1. Zr5Pb3As (P63/mcm), Sb substituting for As, 1 in 4: AM05 N(E) within ~0.4 eV of E_F 0.530 states/eV per atom
2. orthorhombic Y₃Zn₂Al₃ (#63), neutral Y vacancy (next to 5 Al, 6 Y and 4 Zn), 48-atom supercell, referenced to the pure elements: r2SCAN meta-GGA energy of formation 2.66 eV